Compound, Symmetry, System, Method, Remark, Result, lab value
Ni₅Pd₃Ag₂, "C2, #5", -, EAM (force field), -, bulk modulus B_0 141 GPa, -
BaSn₂O₃, "Imma, #74", -, DSH, -, calculated E_g 1.68 eV, -
ScCu2Sn3, P6/mmm, on the lattice of ScCu2Al3, LDA, -, "near-Fermi-level density of states (DOS, window half-width ≈ 0.2 eV) 0.462 states/eV per atom", -
SnSi₃, "Pmmn, #59", under uniaxial strain of -4.5% in the [010] direction, PBEsol on HSE06 bands + SOC, doubtful, directionally averaged electron mobility at 300 K 423.4 cm²/(V s); electron mobility along the stress direction at 300 K 271.2 cm²/(V s); average electron mobility perpendicular to the stress at 300 K 499.5 cm²/(V s); hole mobility μ_h at 300 K (averaged over directions) 2167 cm²/(V s); hole mobility along the stress direction at 300 K 3939 cm²/(V s); 300 K mobility of holes averaged over directions perpendicular to the stress 1282 cm²/(V s), -
SrC₂-II, -, -, DD-RSH-CAM, -, calculated E_g 4.70 eV, -
SnZn4Se5, Imm2, -, HSE06, -, lowest q = 0 optical phonon frequency ν_opt (minus sign if imaginary) 25.63 1/cm, -
CaZrBi₂, "R-3m, #166", under uniaxial strain of +2.4% in the [1-100] direction, r²SCAN, -, average volume per atom 30.3 Å³ per atom, -
Ru5Ni, P-6m2, +3.6% uniaxial strain along [1-100], HSE06, -, "near-Fermi-level density of states (DOS, window half-width ≈ 0.2 eV) 0.679 states/eV per atom; energy difference ΔE with respect to the unstrained lattice 23.58 meV atom⁻¹; uniaxial tensile stress (negative in compression) 16.15 GPa", -
SnS2, Pna21, -, PET-MAD-S 1.6 (machine-learned potential), -, E_f -0.43 eV per atom, "SnS2 (P-3m1): formation enthalpy = -167 kJ/mol, or -0.577 eV/atom (298 K)"
AgMgSbO4, I-4, -, r²SCAN, -, lowest q = 0 optical phonon frequency ν_opt (minus sign if imaginary) 56.83 1/cm, -
PtPdSi, "F-43m, #216", -, LDA, -, E_f -0.71 eV per atom, -
GaAl4N5, Imm2, +1% uniaxial strain along [100], PET-OMAD-S (machine-learned potential), -, "orientation-averaged phonon thermal conductivity at 300 K 96.35 W/m-K; κ_l,avg (300 K, no isotope scattering) 99.45 W/m-K", -
TiNiCuAl, "F-43m, #216", -, optB86b-vdW, -, bulk modulus B_0 156 GPa, -
CaAgSeI, R-3m, -, rVV10, -, lowest q = 0 optical phonon frequency ν_opt (minus sign if imaginary) 29.41 1/cm, -
HgZn₅Te₆, "C222, #21", -, GGA-PBEsol, -, CBM effective mass 0.06 m0, -
TaTiNb4Si4, P4/m, +0.5% biaxial strain in the (001) plane, HSE03, -, average volume per atom 15.6 Å³ per atom, -